Crystal & Symmetry & System & Theory & Result \\
\hline
SiGe & C2/m & neutral Ge-on-Si antisite (site 1 of 3), 36-atom cell, Si-rich & SevenNet-0 (machine-learned potential) & ΔEf 0.04 eV \\
Au2Sc (0 0 1) surface & I4/mmm & 13.2-Å-thick slab & PET-OMAD-S (machine-learned potential) & E_surf 1.56 J m-2 \\